First-principles data

Crystal  System  Functional  Remark  Result
SiO2(101) (α-cristobalite, 4.9 single silanols/nm²)  band of the antisymmetric deformation of CH3 bonded to Hf (mixed with the bend of CH bonded to two C and Hf; 2 modes per cell) at the reacting site after the step O-H* + Hf(MeCp)2Me(OMe) → O-Hf(MeCp)Me(OMe)* + MeCpH, lateral cell size 1.6 nm²  rev-vdW-DF2  such values missed their lab check in r2SCAN+rVV10; the product may have lower forms  harmonic wavenumber (intensity-weighted mean) 1377 cm-1
heavily indium-doped 4H-SiC (P6_3mc) with 0.781% carbon-site substitution (3.8×10²⁰ cm⁻³)  periodic charge-neutral dopants, site bordering 4 Si (h), lattice of the undoped crystal from r2SCAN, site point group 3m  DFT-r2SCAN  not checked against measurements; another form is close in energy, and other methods may prefer it  mean nearest-neighbor distance of In 2.286 Å; shortest nearest-neighbor distance of In 2.274 Å; longest nearest-neighbor distance of In 2.290 Å; displacement of In from the lattice site 0.04 Å; magnetic moment per dopant 0.99 μB; mean nearest-neighbor distance of the replaced atom in the undoped host 1.886 Å